We ran r2SCAN on GaSn2Sb (space group I-42d) and found that its ΔHf is -0.04 eV/atom.
We ran r2SCAN+SOC on Ta₃WMo₄Ru₄Pt₄ (space group Immm) (remark: doubtful: it includes the strain energy of another functional's geometry) and found that its ΔHf is -0.33 eV/atom.
We ran PET-OMAD-S (machine-learned potential) on SrCaScAgTe4 (space group P2/m) and found that its ΔHf is -1.16 eV/atom.
When Ga₂BAs₂Sb (space group Imm2) is calculated with HSE06, the ΔHf is -0.17 eV/atom.